Calculated properties

compound & space group & functional & remark & energy of the lowest plasmon for the best-conducting or the mean polarisation [eV] \\
\hline
CsPt₂Bi₂ intermetallic & I4/mmm & r2SCAN+rVV10, for the best-conducting or the mean polarisation & - & 1.49 \\
Sc₂Ni₁₂P₇ (scandium nickel phosphide) & P6̄ & r2SCAN, for the best-conducting or the mean polarisation & above a zero of ε1 at 1.48 eV that is too damped to count & 20.56 \\